Calculated properties

Compound	Symmetry	Method	Remark	Result
Sb3As	R-3m	r²SCAN	-	volume 30.0 Å³/atom
GaNaFr2Cl6	Fm-3m	GGA-PBEsol	-	Poisson's ratio (Hill average) 0.262; longitudinal speed of sound in a polycrystal 2.946 km/s; transverse speed of sound in a polycrystal 1.674 km/s; elastic Debye temperature 182.9 K
KNaO	R3m	TASK	-	electron effective mass 0.51 m_e
Ti4Hf2CN3	C2	PET-OMat-S (machine-learned potential)	-	volume 12.7 Å³/atom
SrAs2S4	P1	r²SCAN+D3(BJ)-ATM	-	mean electronic relative permittivity 5.984; long-wavelength refractive index (mean over directions) 2.446
CeRuAsO	P4/nmm	HSE	-	magnetic moment 0.24 μB/atom
GaAlP2	P-4m2	r²SCAN	-	volume 20.4 Å³/atom
Ga2AgCuSe2Te2	P1	PET-OMat-S (machine-learned potential)	without LO-TO splitting	highest zone-center phonon 217 cm-1